{"compound": "gas-phase reaction AsH2(NEtMe) → AsH + HNEtMe", "method": "transition-state theory on ωB97M(2)//PBE0-D3(BJ)", "remark": "not checked against measurements; the products need a change of spin", "log10 of the high-pressure rate constant in s⁻¹ (200 °C)": -6.3, "log10 of the high-pressure rate constant in s⁻¹ (300 °C)": -2.9, "log10 of the high-pressure rate constant in s⁻¹ (400 °C)": -0.4}
{"compound": "vacancy-compensated Be-doped Pca2₁ HfO2, Be on 3.12% of cation sites and vacancies on 1.56% of O sites", "system": "σ = 0, Hf31BeO63 SQS (one configuration), monodomain, direction 1 = longest axis, direction 3 = +P defined from the fluorite structure", "method": "r²SCAN", "remark": "not checked against measurements", "piezoelectric constant e33 [C/m²]": -1.56, "piezoelectric constant e31 [C/m²]": -1.82, "piezoelectric constant e32 [C/m²]": -1.50, "piezoelectric constant e15 [C/m²]": -0.24, "piezoelectric constant e24 [C/m²]": 0.54}